Computed values

mBEEF predicts that HgAl4Sb4S in R3m has an atomic volume of 29 A^3/atom.
HSE06 gives CoAlSi in F-43m a calculated energy band gap of 0.0 eV.
HSE06 gives rhombohedral SrAgNiZn in No. 160 (constrained to the SrIrNiZn lattice) a DOS within ~0.2 eV of E_F of 0.344 states/eV per atom and a mean Fermi speed of 6.637 10⁵ m/s.
PBEsol gives tetragonal AgLa3Y2 in No. 123 a (ρλ)_ab of 10.94 10⁻¹⁶ Ω m², a ρ_0 × λ (∥ c) of 32.61 10⁻¹⁶ Ω m², a Poisson's ratio (Hill) of 0.315, a longitudinal wave speed c_L in a polycrystal of 3.097 km s⁻¹, a polycrystalline shear wave velocity of 1.609 km s⁻¹ and a Debye temperature from elastic constants of 170.8 K.
PBEsol predicts that Co3Si in P63/mmc (+1.2% uniaxial strain along [0001]) has a softest optical mode frequency at q = 0 (negative if unstable) of 57.82 cm^-1.
r²SCAN gives tetragonal InBSb2 in No. 115 (-2% strain applied along the [100] axis) a lattice constant c of 12.34 angstrom, a mass per unit volume of 5.988 g cm⁻³, a nearest-neighbor distance averaged over all atoms of 2.510 angstrom, a min. B–1NN distance of 2.361 angstrom, a d_max from B to its first coordination shell of 2.394 angstrom and an average transverse strain of 0.557 %.
HSE06 predicts that tetragonal MgLiCuSnS4 in No. 82 (biaxial ε_∥ = +3%, (001) plane) has a softest optical mode frequency at q = 0 (negative if unstable) of 84.77 cm^-1.
r2SCAN+D3(BJ)-ATM gives Ca4Mg2Te5S in C2/m (remark: doubtful) a conduction-band effective mass of 0.41 m_e.
PET-OMAD-S (machine-learned potential) predicts that trigonal TaNb2MoP4 in No. 156 has a single-crystal elastic constant C44 of 175.4 GPa, a Poisson's ratio (Hill) of 0.264, a longitudinal wave speed c_L in a polycrystal of 6.411 km s⁻¹, a polycrystalline shear wave velocity of 3.632 km s⁻¹ and a Debye temperature from elastic constants of 486.4 K.
r²SCAN predicts that orthorhombic SrCaTi2O6 in No. 44 has a mass per unit volume of 4.579 g cm⁻³, a nearest-neighbor distance averaged over all atoms of 2.024 angstrom, an a-axis length of 5.473 angstrom, a lattice parameter b of 7.696 angstrom, a lattice constant c of 5.500 angstrom and an average distance from Ca to its 5 nearest neighbors of 2.457 angstrom.
PBEsol gives La3N2S in P-3m1 a softest optical mode frequency at q = 0 (negative if unstable) of 81.71 cm^-1, a basal-plane ρ_e-ph at 300 K of 24.09 uOhm cm, a ρ_c (phonon-limited, 300 K) of 132.7 uOhm cm, an electron-phonon coupling constant λ of 0.295 and an average distance an electron travels between collisions at 300 K of 8.383 nm.
LDA gives tetragonal ScHfCu2 in No. 139 (remark: doubtful: it includes the strain energy of another functional's geometry) an E_form of -0.2 eV per atom.
r2SCAN+SOC gives hexagonal HfCu2 in No. 191 (biaxial ε_∥ = +2.25%, (0001) plane) an atomic volume of 15 A^3/atom.
PET-OMat-S+D3(BJ) (machine-learned potential) gives Hf2Sn2Se3S5 in Cm an isotropic shear modulus μ (Hill approximation) of 21.94 GPa, a Young's modulus (Voigt–Reuss–Hill average) of 55.19 GPa, a highest Γ-point phonon frequency of the simulation cell of 328.1 cm^-1, a mixing energy relative to HfSnS4 and HfSnSe4 in the P3m1 structure of -5.200 meV per atom and a Poisson's ratio (Hill) of 0.258.
HSE06 predicts that hexagonal TiN in No. 194 (initial structure: P63/mmc) (remark: doubtful: it includes the strain energy of another functional's geometry) has an E − E_rocksalt of 129.6 meV per atom.
PET-MAD-S 1.6 (machine-learned potential) predicts that monoclinic MoTiSiGe3 in No. 5 has an isotropic shear modulus μ (Hill approximation) of 112.7 GPa, a Young's modulus (Voigt–Reuss–Hill average) of 269.7 GPa, a Poisson's ratio (Hill) of 0.197, a longitudinal wave speed c_L in a polycrystal of 6.397 km s⁻¹, a polycrystalline shear wave velocity of 3.930 km s⁻¹ and a Debye temperature from elastic constants of 526.0 K.
HSE06 gives Sn4Se3Te in R-3m an E_form of -0.4 eV per atom.
WC gives trigonal MgCd2Sb2 in No. 164 an atomic volume of 26 A^3/atom.
GFN1-xTB (tight binding) gives tetragonal Ge2Sn in No. 119 an atomic volume of 27 A^3/atom.
r²SCAN gives orthorhombic In2Ga2P3Sb in No. 35 an a-axis length of 8.209 angstrom, a lattice parameter b of 8.275 angstrom, a lattice constant c of 5.884 angstrom, a mass per unit volume of 4.850 g cm⁻³ and a nearest-neighbor distance averaged over all atoms of 2.476 angstrom.
PBEsol gives monoclinic TiVC in No. 8 a Debye temperature from elastic constants of 629.1 K.
HSE06 predicts that orthorhombic Pb3CdS4 in No. 47 has an E_form of -0.6 eV per atom.
PBEsol gives Mg3Hg2ZnSe6 in P3m1 an isotropic shear modulus μ (Hill approximation) of 15.58 GPa, a Young's modulus (Voigt–Reuss–Hill average) of 42.39 GPa, a single-crystal elastic constant C11 of 75.76 GPa, a single-crystal elastic constant C12 of 39.48 GPa and a single-crystal elastic constant C13 of 35.58 GPa.
rev-vdW-DF2 gives monoclinic PbSn5Se6 in No. 12 an atomic volume of 28 A^3/atom.